{"compound": "wurtzite AlN", "system": "(10-10) surface plane, slab thickness = 10.8 Å", "method": "PBEsol+D3(BJ)", "remark": "doubtful: it includes the strain energy of another functional's geometry", "surface energy [J/m²]": 3.0}
{"compound": "CSi3", "space_group": "P-4m2, no. 115", "method": "DFT (LDA)", "density of states within about 0.4 eV of the Fermi energy [states/eV per atom]": 0.146}
{"compound": "NiSBr", "space_group": "Pmmn, no. 59", "system": "two-dimensional crystal, number of layers: 2", "method": "optB88-vdW", "density of states within about 0.2 eV of the Fermi energy [states/eV per atom]": 0.665}
{"compound": "zinc-blende BP", "space_group": "F-43m", "system": "(110) surface, 9.6 Å film", "method": "DFT-PBEsol", "surface energy [J/m²]": 2.2}
{"compound": "CaC2-type BaO2", "system": "(001) surface plane, slab thickness = 6.9 Å", "method": "DFT (LDA)", "ionization energy [eV]": 4.7}
{"compound": "BiInSe2Te", "space_group": "R3m, no. 160", "system": "two-dimensional crystal, number of layers: 2", "method": "r2SCAN+D4", "calculated Eg^dir [eV]": 0.586}
{"compound": "ordered Ge0.25Si0.75", "space_group": "P3m1, no. 156", "system": "(11-20) surface plane, hydrogen-terminated film, 3.8 Å thick", "method": "PBE0@PBE", "calculated electronic band gap [eV]": 4.4}
{"compound": "ordered Ge1.5Si1.5N4", "space_group": "R3, no. 146", "system": "neutral N vacancy defect (VN) (next to 3 Ge), 28-atom simulation cell", "method": "DFT-PBEsol", "mean outward relaxation of the nearest neighbours around the defect [Å]": -0.136, "maximum host-atom displacement [Å]": 0.137}
{"compound": "HfZrN2", "space_group": "P-6m2", "system": "P substituting for N (site 2 of 4), 12.5% P", "method": "DFT (r2SCAN)", "length of lattice vector a [Å]": 3.205, "c-axis length [Å]": 22.50, "average bond length at the dopant site (6 nearest neighbors) [Å]": 2.589, "atomic volume change ΔΩ/Ω0 [%]": 6.130}
{"compound": "ordered HgSe0.5Te0.5", "space_group": "Pmc21, no. 26", "system": "(010) surface plane, slab thickness = 7.7 Å", "method": "r2SCAN+D3(BJ)", "remark": "doubtful: it includes the strain energy of another functional's geometry", "surface energy [J/m²]": 0.2}
{"compound": "titanium chromium carbide (TiCrC2)", "space_group": "R-3m, no. 166", "system": "(11-20) surface plane, slab thickness = 4.4 Å", "method": "DFT-PBEsol", "remark": "doubtful", "surface energy [J/m²]": 3.3}
{"compound": "Hf-Ti-Fe compound HfTi2Fe", "space_group": "P4/mmm, no. 123", "system": "(110) surface plane, slab thickness = 8.4 Å", "method": "WC", "remark": "doubtful: it includes the strain energy of another functional's geometry", "surface energy [J/m²]": 1.9}
{"compound": "CdI2-type MgBr2", "space_group": "P-3m1", "method": "DFT (LDA)", "volume [Å3/atom]": 25}
{"compound": "trigonal Li2ZrF6", "system": "neutral Cu at an interstitial site (Cu_{i}), 27-atom simulation cell", "method": "DFT-PBEsol", "total spin moment per cell [μ_B]": 1, "highest spin magnetic moment among all atomic sites [μ_B]": 0.188}
{"compound": "α-Ta2C", "system": "neutral Ta vacancy defect (VTa), 27-atom simulation cell", "method": "DFT-PBEsol", "mean outward relaxation of the nearest neighbours around the defect [Å]": 0.071, "maximum host-atom displacement [Å]": 0.071}
{"compound": "BaSrLiReO6", "space_group": "F-43m", "system": "Tc substituting for Re, 1 in 4", "method": "DFT-PBE", "remark": "doubtful", "ΔE_sub [eV]": 1.1}